First-principles data

[r2SCAN] HfNiPdAl [P63mc]: number of 5d electrons per hafnium atom in filled states = 2.9, centroid of the occupied Hf 5d PDOS (EF = 0) = -2.55 eV, number of 3d electrons per nickel atom in filled states = 8.8, centroid of the occupied Ni 3d PDOS (EF = 0) = -1.98 eV, number of 4d electrons per palladium atom in filled states = 9.2, centroid of the occupied Pd 4d PDOS (EF = 0) = -4.09 eV
[r2SCAN] Ba2NiPt3Sb4 [P-4m2]: CIELAB lightness = 72, CIELAB red-green coordinate a* = 4, b* = 6, CIELAB chroma = 7
[r2SCAN] Ti3Pd2Al3 [Immm]: site-resolved magnetic moment (Pd) = 0.06 μB
[r2SCAN] LaNi3In6 [Pmmn, no. 59]: ħω_p = 3.68 eV, RMS Fermi velocity = 4.95 ×10⁵ m/s, ρ0 × λ = 18.7 ×10⁻¹⁶ Ω m², smallest principal plasma frequency = 2.58 eV, plasma frequency along the direction where it is highest = 4.57 eV, ρλ product along the best axis = 12.1 ×10⁻¹⁶ Ω m²
[r2SCAN] Mg4PdAu3 [R-3m, no. 166]: CIELAB lightness = 93, CIELAB red-green coordinate a* = -2, b* = 3, CIELAB chroma = 4
[r2SCAN] Ca3Pt4Si2 [C2/m, no. 12]: width of the energy range where the principal components of Re ε differ in sign = 0.00 eV, interband ε2 averaged over 800–2500 nm = 40
[r2SCAN] Co2GeAs [P21/c, no. 14]: ħω_p = 2.89 eV, RMS Fermi velocity = 4.47 ×10⁵ m/s, ρ0 × λ = 27.7 ×10⁻¹⁶ Ω m², smallest principal plasma frequency = 2.18 eV, plasma frequency along the direction where it is highest = 3.76 eV, ρλ product along the best axis = 17.0 ×10⁻¹⁶ Ω m²
[r2SCAN] Na6GaP3 [P-1, no. 2]: atomic volume = 23 Å3/atom